non-polar orthorhombic (Pbcn) HfO2 with Sn on 12.5% of the cation sites (stress-free, one quasi-random Hf28Sn4O64 cell) was studied in r2SCAN meta-GGA (remark: not checked against measurements), where its calculated Eg (counting any defect levels) equals 4.7 eV. The ligand transfer O* + Hacac → O-H* + acac*, which hands acac to a top In atom (originally bonded to 5 O) on bare bixbyite In2O3(111) (1.78 nm² cell) was studied in r2SCAN+rVV10 (remark: not checked against measurements), where its activation energy Ea, referenced to the adsorbed state equals 0.26 eV, its relative energy of the transition state, with the separated reactants as zero equals -1.25 eV, its Eb,rev equals 0.65 eV and its overall barrier (largest rise from any state to a later one) equals 0.26 eV. Within HISS, Sc_Si in beta-Si3N4 (net spin 1 μB at charge 0 and 0 μB at charge -1) (remark: such values missed their lab check) is found to have an emission linewidth at 0 K for electron capture by the 0 charge state of 0.68 eV. The band of the bend of OH bonded to two Al (the highest in wavenumber of 4 such; one mode per cell) at the reacting site before the step O-H* + SiMe3Cl → O-SiMe3* + HCl on hydroxylated α-Al2O3(0001) surface with 15.3 bridging OH groups per nm² (1.4 nm² cell) was studied in HSE06-D3(BJ) (remark: not checked against measurements), where its per-cell infrared absorption intensity for light polarized normal to the surface equals 12 km/mol.